r2SCAN+rVV10 predicts that Ce4MnBr5 (C2/m) has a largest spin moment within a sphere of 2.30 μB.

r2SCAN+rVV10 predicts that Li2CaIrCl8 (P-1) has a largest spin moment within a sphere of 0.48 μB.

r2SCAN gives CrNb2Se4 (No. 12) a largest spin moment within a sphere of 3.28 μB.

r2SCAN gives Hf2TiAgN (No. 123) a largest spin moment within a sphere of 0.42 μB.

r2SCAN gives La2CoSi2 (C2/m) a largest spin moment within a sphere of 1.38 μB.

r2SCAN gives ZrCoNi (No. 74) a largest spin moment within a sphere of 1.41 μB.

r2SCAN+U gives CrPO4 (Pnma) a largest spin moment within a sphere of 2.40 μB, a mean spin splitting in the top 1 eV of filled states of 0.016 eV, a mean spin splitting in the bottom 1 eV of empty states of 0.039 eV and a best other order less best altermagnet of 0.5 meV per magnetic atom. In experiments on CrPO4 (β, CrVO4 type, Cmcm), the ordered moment is 2.5 μB (for Cr, neutron diffraction).

r2SCAN predicts that Na3ZrV2Se6 (No. 12) has a largest spin moment within a sphere of 2.14 μB.